Calculated properties

When amorphous Al80Y20 oxide is calculated with r2SCAN+rVV10 (remark: a learned potential made the glass), the material density is 3.60 g/cm^3.

When (SnO2)0.663(Al2O3)0.124(WO3)0.213 glass is calculated with r2SCAN+rVV10 (remark: a learned potential made the glass; this method failed its lab check; its conductivities tend to be low), the harmonic Allen-Feldman heat conductivity at 300 K is 0.711 W/m-K and the thermal diffusivity a (T = 300 K) is 0.307 mm²/s.